Computed values

formula	space group	system	theory	remark	surface energy [J/m²]
Cd₅Se₄Te (100) surface	I-4m2	thickness t = 6.7 Å	revPBE	doubtful: it includes the strain energy of another functional's geometry	0.20
zinc blende AlP (110) surface	F-43m	thickness t = 9.7 Å	PET-OMat-S (machine-learned potential)	-	0.89
MnP-type NiSi (100) surface	-	thickness t = 15.3 Å	GGA-PBE	-	2.15
Lu₂RbCsSe₄ (010) surface	C2/m	thickness t = 10.4 Å	PET-OMat-S (machine-learned potential)	-	0.43